Relaxed structures from a DFT study of interstitial N at the C core of the 90° Shockley partial in SiC (F-43m)

They can include metastable forms and reference structures, such as a clean host or a free molecule. Learned potentials proposed many of the starting structures, and made any amorphous part.

The defect in the perfect supercell (C288NSi288, charge -1), relaxed in r2SCAN:
577
Lattice="16.0065 -15.0911 0 16.0065 15.0911 0 0 0 12.3218" pbc="T T T"
C 16.012 -13.202 0.003
Si 17.788 -12.574 0.002
C 12.45 -10.69 0.002
C 17.787 -10.688 0.001
Si 14.228 -10.062 0.001
Si 19.566 -10.059 0
C 8.892 -8.177 0
C 14.227 -8.175 0
C 19.563 -8.174 -0.001
Si 10.67 -7.548 0
Si 16.006 -7.546 -0.001
C 10.669 -5.661 0
Si 7.114 -5.031 0.001
Si 12.448 -5.032 -0.001
C 7.115 -3.145 0.001
Si 3.561 -2.515 0.003
Si 8.892 -2.516 0
C 3.561 -0.629 0.003
C 8.893 -0.631 0
C 24.901 -0.629 0.003
C 30.25 -0.626 0.008
Si 0.008 0.002 0.006
Si 5.338 0 0.002
Si 10.671 -0.001 -0.001
Si 26.684 -0.009 0.001
C 5.337 1.885 0.001
C 10.671 1.883 0.001
C 26.68 1.884 0.002
Si 7.115 2.515 0.001
Si 12.45 2.513 0
Si 28.457 2.513 0.002
C 7.114 4.397 0.001
C 12.451 4.394 0.004
C 17.784 4.401 -0.001
Si 8.895 5.026 0.005
Si 14.227 5.03 0.003
Si 24.898 5.026 -0.001
C 8.895 6.9 0.009
C 14.229 6.914 0.008
C 19.564 6.917 0.002
Si 10.681 7.522 0.025
Si 16.005 7.546 0.006
Si 21.341 7.545 0.001
C 10.685 9.367 0.037
C 16.011 9.431 0.009
C 21.343 9.432 0.002
Si 12.443 10.05 0.023
Si 17.786 10.061 0.006
C 17.793 11.947 0.006
Si 14.276 12.574 0.041
C 28.549 -3.147 0.081
Si 24.955 -2.522 0.133
Si 15.119 -12.577 1.542
C 15.118 -10.69 1.541
C 20.454 -10.689 1.541
Si 11.56 -10.063 1.541
Si 16.897 -10.061 1.541
C 11.559 -8.175 1.541
C 16.895 -8.175 1.54
C 22.234 -8.174 1.54
Si 8.002 -7.547 1.54
Si 13.338 -7.547 1.54
Si 18.675 -7.544 1.538
C 8.003 -5.66 1.541
C 13.336 -5.661 1.539
C 18.672 -5.659 1.537
C 24.017 -5.661 1.546
Si 9.78 -5.032 1.54
Si 15.115 -5.032 1.537
Si 20.455 -5.03 1.532
C 4.451 -3.144 1.544
C 9.78 -3.146 1.54
C 15.113 -3.146 1.535
C 20.455 -3.143 1.523
Si 6.227 -2.515 1.542
Si 11.558 -2.517 1.538
Si 16.892 -2.516 1.53
Si 22.242 -2.52 1.512
C 0.899 -0.628 1.547
C 6.227 -0.63 1.542
C 11.559 -0.632 1.539
C 16.892 -0.629 1.532
C 22.23 -0.629 1.525
C 27.574 -0.632 1.547
Si 2.673 0.001 1.544
Si 8.004 -0.001 1.541
Si 13.337 -0.002 1.537
Si 18.672 -0.001 1.527
Si 24.008 0.003 1.532
Si 29.351 -0.004 1.545
C 2.672 1.887 1.542
C 8.004 1.883 1.542
C 13.339 1.882 1.54
C 18.672 1.887 1.533
C 24.008 1.891 1.537
C 29.348 1.885 1.543
Si 4.449 2.517 1.542
Si 9.783 2.512 1.543
Si 15.116 2.514 1.538
Si 20.451 2.515 1.53
Si 25.788 2.512 1.539
C 9.784 4.393 1.546
C 15.117 4.399 1.542
C 20.451 4.402 1.536
C 25.788 4.401 1.54
Si 6.228 5.033 1.54
Si 16.894 5.03 1.54
Si 22.23 5.03 1.536
C 16.897 6.916 1.545
C 22.23 6.917 1.54
Si 8.011 7.547 1.542
Si 18.674 7.546 1.543
C 18.677 9.432 1.545
Si 20.454 10.061 1.543
Si 25.808 -5.046 1.553
C 25.817 -3.153 1.65
Si 27.591 -2.523 1.578
Si 11.566 5.017 1.551
C 11.572 6.887 1.562
Si 13.341 7.538 1.554
C 13.352 9.422 1.561
Si 15.124 10.057 1.555
C 15.158 11.944 1.571
Si 16.917 12.575 1.556
C 16.009 -13.205 3.083
Si 17.787 -12.576 3.082
C 12.449 -10.691 3.081
C 17.786 -10.69 3.081
Si 14.227 -10.063 3.081
Si 19.565 -10.059 3.08
C 8.891 -8.174 3.081
C 14.227 -8.176 3.08
C 19.564 -8.174 3.079
Si 10.67 -7.547 3.081
Si 16.006 -7.547 3.079
Si 21.345 -7.543 3.079
C 10.669 -5.661 3.08
C 16.003 -5.66 3.078
C 21.342 -5.657 3.076
Si 7.114 -5.031 3.082
Si 12.447 -5.032 3.079
Si 17.782 -5.03 3.075
Si 23.126 -5.028 3.076
C 28.479 -3.151 3.11
C 7.116 -3.145 3.082
C 12.445 -3.146 3.077
C 17.777 -3.144 3.068
C 23.117 -3.141 3.063
Si 3.566 -2.515 3.088
Si 8.893 -2.516 3.081
Si 14.222 -2.517 3.074
Si 19.558 -2.515 3.059
Si 24.903 -2.517 3.106
C 3.563 -0.628 3.084
C 8.893 -0.631 3.081
C 14.224 -0.631 3.076
C 19.556 -0.627 3.066
C 24.894 -0.624 3.076
C 30.241 -0.632 3.087
Si 0.004 -0.002 3.085
Si 5.339 0.001 3.083
Si 10.671 -0.002 3.081
Si 16.002 0 3.072
Si 21.337 0.001 3.061
Si 26.676 -0.004 3.081
C 5.338 1.887 3.082
C 10.672 1.882 3.083
C 16.004 1.886 3.077
C 21.337 1.89 3.07
C 26.677 1.886 3.081
Si 7.116 2.517 3.082
Si 12.452 2.509 3.084
Si 17.782 2.516 3.074
Si 23.116 2.52 3.072
Si 28.456 2.512 3.082
C 7.116 4.401 3.082
C 12.455 4.389 3.09
C 17.784 4.402 3.079
C 23.117 4.406 3.077
Si 8.896 5.031 3.083
Si 14.229 5.026 3.086
Si 19.562 5.032 3.077
Si 24.897 5.03 3.079
C 8.897 6.914 3.086
C 14.234 6.91 3.092
C 19.564 6.918 3.082
Si 10.681 7.537 3.091
Si 16.009 7.543 3.089
Si 21.341 7.546 3.081
C 10.683 9.418 3.1
C 16.016 9.428 3.094
C 21.343 9.432 3.083
Si 12.458 10.052 3.098
Si 17.79 10.059 3.089
C 17.802 11.946 3.094
Si 14.244 12.57 3.098
Si 15.117 -12.579 4.623
C 15.117 -10.691 4.622
C 20.454 -10.689 4.621
Si 11.559 -10.063 4.621
Si 16.896 -10.062 4.621
C 11.558 -8.176 4.621
C 16.894 -8.176 4.62
C 22.233 -8.173 4.621
Si 8.002 -7.546 4.621
Si 13.337 -7.548 4.62
Si 18.674 -7.545 4.619
C 8.003 -5.66 4.622
C 13.335 -5.662 4.619
C 18.669 -5.659 4.616
C 24.011 -5.657 4.622
Si 9.781 -5.032 4.621
Si 15.112 -5.033 4.617
Si 20.45 -5.028 4.613
Si 25.795 -5.033 4.628
C 4.454 -3.144 4.627
C 9.781 -3.146 4.621
C 15.106 -3.146 4.612
C 20.434 -3.141 4.599
C 25.791 -3.147 4.605
Si 6.229 -2.515 4.624
Si 11.559 -2.517 4.619
Si 16.881 -2.516 4.605
Si 22.214 -2.512 4.586
Si 27.569 -2.523 4.633
C 0.894 -0.63 4.626
C 6.228 -0.629 4.623
C 11.56 -0.632 4.62
C 16.888 -0.629 4.61
C 22.219 -0.621 4.6
C 27.566 -0.632 4.623
Si 2.671 0 4.624
Si 8.005 0.001 4.622
Si 13.338 -0.003 4.619
Si 18.666 0.002 4.605
Si 23.998 0.012 4.602
Si 29.345 -0.005 4.625
C 2.67 1.886 4.623
C 8.005 1.886 4.622
C 13.34 1.88 4.623
C 18.669 1.889 4.612
C 24.002 1.897 4.612
C 29.345 1.884 4.623
Si 4.448 2.517 4.622
Si 9.784 2.516 4.623
Si 15.117 2.513 4.62
Si 20.447 2.52 4.609
Si 25.785 2.515 4.618
C 9.784 4.4 4.625
C 15.119 4.398 4.625
C 20.45 4.406 4.616
C 25.786 4.403 4.62
Si 6.227 5.034 4.622
Si 11.564 5.027 4.628
Si 16.896 5.029 4.623
Si 22.228 5.034 4.617
C 11.566 6.909 4.634
C 16.899 6.914 4.628
C 22.23 6.92 4.621
Si 8.008 7.549 4.624
Si 13.342 7.542 4.632
Si 18.675 7.545 4.625
C 13.347 9.427 4.638
C 18.68 9.431 4.628
Si 15.122 10.057 4.633
Si 20.456 10.06 4.625
C 15.13 11.944 4.637
Si 16.904 12.574 4.631
C 17.755 -3.146 6.141
C 23.095 -3.133 6.115
Si 19.524 -2.514 6.127
Si 24.883 -2.505 6.082
C 19.548 -0.625 6.142
C 24.884 -0.615 6.134
Si 21.326 0.011 6.135
C 21.333 1.896 6.147
Si 23.113 2.524 6.15
C 16.008 -13.206 6.163
Si 17.786 -12.576 6.163
C 12.448 -10.692 6.161
C 17.785 -10.69 6.161
Si 14.226 -10.064 6.161
Si 19.565 -10.059 6.161
C 8.891 -8.175 6.162
C 14.225 -8.177 6.16
C 19.563 -8.174 6.16
Si 10.67 -7.548 6.161
Si 16.004 -7.548 6.16
Si 21.344 -7.541 6.161
C 10.669 -5.661 6.161
C 15.999 -5.663 6.157
C 21.337 -5.656 6.155
Si 7.115 -5.031 6.163
Si 12.447 -5.033 6.16
Si 17.776 -5.032 6.154
Si 23.119 -5.021 6.158
C 7.117 -3.145 6.164
C 12.446 -3.147 6.159
C 28.46 -3.146 6.175
Si 3.561 -2.515 6.166
Si 8.894 -2.516 6.162
Si 14.224 -2.518 6.157
C 3.561 -0.629 6.164
C 8.894 -0.63 6.162
C 14.226 -0.633 6.158
C 30.237 -0.631 6.166
Si 0.001 -0.002 6.165
Si 5.338 0.001 6.163
Si 10.672 -0.001 6.161
Si 16.004 -0.002 6.155
Si 26.67 -0.002 6.157
C 5.338 1.887 6.162
C 10.672 1.884 6.162
C 16.006 1.884 6.159
C 26.674 1.887 6.159
Si 7.116 2.518 6.162
Si 12.451 2.514 6.163
Si 17.784 2.514 6.157
Si 28.454 2.512 6.162
C 7.116 4.403 6.162
C 12.452 4.397 6.167
C 17.785 4.401 6.162
C 23.116 4.408 6.157
Si 8.895 5.035 6.165
Si 14.229 5.03 6.166
Si 19.563 5.03 6.16
Si 24.897 5.03 6.16
C 8.894 6.92 6.167
C 14.231 6.914 6.172
C 19.565 6.917 6.164
Si 10.674 7.55 6.171
Si 16.008 7.544 6.169
Si 21.342 7.545 6.163
C 10.673 9.432 6.172
C 16.012 9.43 6.172
C 21.344 9.432 6.165
Si 12.45 10.059 6.176
Si 17.788 10.06 6.169
C 17.792 11.946 6.17
Si 14.229 12.571 6.172
C 25.771 -3.116 7.561
Si 22.134 -2.507 7.615
Si 15.116 -12.578 7.703
C 15.116 -10.692 7.702
C 20.454 -10.689 7.702
Si 11.559 -10.064 7.702
Si 16.895 -10.063 7.702
C 11.558 -8.177 7.702
C 16.892 -8.177 7.7
C 22.233 -8.171 7.701
Si 8.003 -7.547 7.703
Si 13.337 -7.548 7.701
Si 18.671 -7.547 7.7
Si 24.014 -7.533 7.709
C 8.003 -5.66 7.703
C 13.335 -5.662 7.7
C 18.663 -5.663 7.694
C 24.009 -5.646 7.703
Si 9.781 -5.032 7.702
Si 15.114 -5.033 7.699
Si 20.441 -5.03 7.692
Si 25.785 -5.005 7.713
C 4.451 -3.144 7.705
C 9.782 -3.146 7.702
C 15.11 -3.147 7.697
C 20.381 -3.144 7.652
Si 6.227 -2.515 7.704
Si 11.559 -2.517 7.7
Si 16.888 -2.518 7.693
Si 27.545 -2.509 7.702
C 0.893 -0.629 7.705
C 6.227 -0.629 7.703
C 11.56 -0.631 7.7
C 16.891 -0.631 7.695
C 22.206 -0.616 7.666
C 27.564 -0.626 7.697
Si 2.67 0 7.704
Si 8.005 0.001 7.702
Si 13.339 -0.002 7.699
Si 18.67 -0.002 7.69
Si 23.989 0.021 7.668
Si 29.343 -0.003 7.705
C 2.67 1.886 7.703
C 8.005 1.886 7.702
C 13.34 1.883 7.702
C 18.672 1.886 7.696
C 24 1.899 7.687
C 29.345 1.885 7.703
Si 4.448 2.517 7.702
Si 9.783 2.517 7.702
Si 15.117 2.514 7.7
Si 20.45 2.515 7.694
Si 25.786 2.511 7.7
C 9.783 4.401 7.704
C 15.119 4.399 7.705
C 20.452 4.402 7.7
C 25.787 4.4 7.701
Si 6.228 5.035 7.703
Si 11.561 5.033 7.707
Si 16.896 5.03 7.703
Si 22.23 5.03 7.701
C 11.561 6.916 7.711
C 16.898 6.915 7.707
C 22.231 6.917 7.703
Si 18.674 7.545 7.705
Si 13.337 7.55 7.712
C 13.341 9.436 7.716
C 18.677 9.431 7.708
Si 15.116 10.06 7.712
Si 20.454 10.06 7.705
C 15.123 11.947 7.712
Si 16.898 12.575 7.708
Si 24.71 -2.467 8.942
C 22.965 -3.126 9.105
C 16.009 -13.204 9.243
Si 17.786 -12.576 9.243
C 12.448 -10.693 9.242
C 17.785 -10.69 9.242
Si 14.227 -10.064 9.242
Si 19.564 -10.06 9.242
C 8.892 -8.177 9.242
C 14.226 -8.177 9.241
C 19.56 -8.176 9.239
Si 10.67 -7.549 9.242
Si 16.005 -7.548 9.241
Si 21.341 -7.542 9.242
C 10.67 -5.662 9.242
C 16.002 -5.662 9.239
C 21.334 -5.66 9.234
Si 7.114 -5.031 9.243
Si 12.448 -5.033 9.241
Si 17.782 -5.033 9.237
Si 23.12 -5.01 9.242
C 7.116 -3.145 9.243
C 12.447 -3.147 9.24
C 17.775 -3.146 9.234
Si 3.56 -2.515 9.245
Si 8.893 -2.516 9.242
Si 14.225 -2.518 9.238
Si 19.555 -2.519 9.226
C 3.56 -0.629 9.244
C 8.893 -0.63 9.242
C 14.226 -0.632 9.239
C 19.558 -0.631 9.23
C 24.88 -0.621 9.203
C 30.24 -0.626 9.245
Si 0.003 -0.001 9.245
Si 5.337 0.001 9.243
Si 10.671 0 9.241
Si 16.005 -0.002 9.236
Si 21.339 -0.003 9.225
Si 26.676 -0.021 9.239
C 5.337 1.886 9.242
C 10.672 1.884 9.242
C 16.006 1.884 9.239
C 21.339 1.886 9.233
C 26.674 1.876 9.241
Si 7.116 2.517 9.242
Si 12.45 2.515 9.242
Si 17.784 2.514 9.238
Si 23.119 2.511 9.238
Si 28.453 2.509 9.244
C 7.115 4.401 9.242
C 12.451 4.398 9.245
C 17.785 4.4 9.242
C 23.119 4.4 9.241
Si 8.895 5.036 9.245
Si 14.227 5.032 9.245
Si 19.563 5.03 9.241
Si 24.898 5.026 9.242
C 8.894 6.919 9.248
C 14.229 6.917 9.25
C 19.564 6.916 9.244
Si 16.005 7.546 9.248
Si 21.342 7.545 9.243
C 21.343 9.431 9.245
Si 17.785 10.06 9.248
C 17.791 11.947 9.247
Si 14.225 12.577 9.248
C 28.448 -3.135 9.254
Si 10.674 7.559 9.255
C 10.68 9.437 9.253
C 16.009 9.432 9.251
Si 12.438 10.065 9.263
N 25.212 -3.435 10.135
Si 22.25 -2.52 10.739
Si 15.122 -12.573 10.784
C 15.12 -10.687 10.783
C 20.451 -10.693 10.782
Si 11.559 -10.065 10.783
Si 16.897 -10.06 10.782
C 11.559 -8.177 10.782
C 16.895 -8.174 10.781
C 22.224 -8.185 10.781
Si 8.002 -7.548 10.783
Si 13.337 -7.548 10.782
Si 18.675 -7.545 10.78
C 8.003 -5.661 10.783
C 13.336 -5.662 10.781
C 18.672 -5.659 10.778
C 23.988 -5.694 10.801
Si 9.781 -5.032 10.782
Si 15.115 -5.033 10.779
Si 20.456 -5.03 10.775
Si 25.771 -5.004 10.797
C 4.45 -3.144 10.785
C 9.781 -3.146 10.782
C 15.113 -3.146 10.778
C 20.454 -3.145 10.768
Si 6.226 -2.515 10.783
Si 11.559 -2.517 10.78
Si 16.892 -2.518 10.775
C 0.895 -0.628 10.785
C 6.227 -0.63 10.783
C 11.559 -0.631 10.78
C 16.893 -0.631 10.775
C 22.23 -0.632 10.764
C 27.591 -0.614 10.784
Si 2.67 0 10.784
Si 8.004 0 10.782
Si 13.338 -0.002 10.779
Si 18.673 -0.003 10.772
Si 24.011 -0.027 10.773
Si 29.358 0.01 10.786
C 2.67 1.886 10.783
C 8.004 1.885 10.782
C 13.339 1.883 10.781
C 18.673 1.885 10.776
C 24.011 1.873 10.776
C 29.354 1.895 10.785
Si 4.447 2.515 10.783
Si 9.783 2.515 10.782
Si 15.116 2.515 10.78
Si 20.452 2.513 10.775
Si 25.788 2.505 10.781
C 9.783 4.398 10.784
C 15.117 4.4 10.784
C 20.452 4.401 10.78
C 25.787 4.396 10.781
Si 6.223 5.028 10.782
Si 11.562 5.03 10.786
Si 16.895 5.03 10.782
Si 22.23 5.028 10.78
C 11.563 6.908 10.791
C 16.896 6.916 10.786
C 22.231 6.916 10.783
Si 7.998 7.539 10.795
Si 13.334 7.549 10.792
Si 18.673 7.545 10.784
C 13.34 9.434 10.796
C 18.676 9.432 10.787
Si 15.114 10.062 10.793
Si 20.453 10.06 10.785
C 15.125 11.949 10.792
Si 16.9 12.575 10.787
Si 27.696 -2.502 10.873
C 26.087 -3.208 11.228
Si 21.345 -7.542 12.32
C 16.004 -5.66 12.32
C 21.341 -5.656 12.32
Si 17.785 -5.031 12.317
Si 23.136 -5.036 12.318
C 12.447 -3.146 12.32
C 17.782 -3.144 12.313
C 23.157 -3.144 12.299
Si 14.225 -2.517 12.318
Si 19.567 -2.518 12.305
C 14.226 -0.631 12.318
C 19.562 -0.63 12.31
Si 16.004 -0.001 12.315
Si 21.344 -0.005 12.306
C 16.005 1.885 12.319
C 21.341 1.884 12.313
Si 17.783 2.515 12.316
Si 23.122 2.509 12.314
C 23.12 4.399 12.319
Si 19.562 5.03 12.32
